Calculated properties

Within HSE06 on r2SCAN geometries, an O atom (bonded to 1 In, 1 Ga and 1 Zn; 3.26 Å from the defect) at interstitial H (charge +1; as a hydroxyl; nearest metals Zn at 2.6 Å, Zn at 2.6 Å, In at 2.8 Å, In at 2.9 Å and Ga at 3.2 Å) in low-density non-crystalline InGaZnO₄ (mass density 5.24 g/cm³) (remark: such values missed their lab check; a learned potential made the glass) is found to have a ¹⁷O quadrupolar coupling constant C_Q of -5.62 MHz.